crystal & symmetry & method & atomic volume [Å³ per atom] \\
\hline
TiIr₅ & Cmmm & HSE03 & 14.1 \\
KMoCl6 & R-3 & vdW-DF & 28.5 \\